First-principles data

According to ωB97M-V//ωB97X-D3(BJ), gaseous HfCpH2 (name: (cyclopentadienyl)dihydridohafnium) (remark: a ground state's spin is unsure) has a change in the anion's energy on relaxing from the neutral's geometry of -0.07 eV.
At the ωB97M-V//ωB97X-D3(BJ) level, gaseous AuCl(PH3) (name: chloro(phosphine)gold) (remark: the ion may have a lower form) shows a change in the anion's energy on relaxing from the neutral's geometry of -0.08 eV.
At the ωB97M-V//ωB97X-D3(BJ) level, gaseous WOCl4(AsH3) (name: (arsine)tetrachlorooxotungsten) shows a change in the anion's energy on relaxing from the neutral's geometry of -0.27 eV.
At the ωB97M-V//ωB97X-D3(BJ) level, gaseous HfH (name: hafnium monohydride) shows a change in the anion's energy on relaxing from the neutral's geometry of -0.03 eV.
According to ωB97M-V//ωB97X-D3(BJ), gaseous MoCl(NCMe) (name: (acetonitrile)chloromolybdenum) (remark: a ground state's spin is unsure; spin-contaminated) has a change in the anion's energy on relaxing from the neutral's geometry of -0.30 eV.
At the ωB97M-V//ωB97X-D3(BJ) level, gaseous RhOF2 (name: difluorooxorhodium) (remark: spin-contaminated) shows a change in the anion's energy on relaxing from the neutral's geometry of -0.69 eV.
At the ωB97M-V//ωB97X-D3(BJ) level, gaseous CoCl2(AsH3) (name: (arsine)dichlorocobalt) shows a change in the anion's energy on relaxing from the neutral's geometry of -0.14 eV.
At the ωB97M-V//ωB97X-D3(BJ) level, gaseous Ir(CO)(CNMe) (name: carbonyl(methyl isocyanide)iridium) shows a change in the anion's energy on relaxing from the neutral's geometry of -0.79 eV.